{"compound": "Sn migration along the Ti-terminated Cu(111)/TiN(111) coincidence interface", "system": "periodic interface cell with 4:3 surface cells, 30° between the lattices, TiN strain -2.4% × -2.4%", "method": "RPBE", "remark": "the same calculation in r2SCAN missed its lab check; an idealized interface", "vacancy-mediated migration barrier of substitutional Sn on Cu sites along [-101], as an Sn–vacancy pair [eV]": 0.88, "vacancy-mediated migration barrier of substitutional Sn on Cu sites along [1-21], as an Sn–vacancy pair [eV]": 0.88}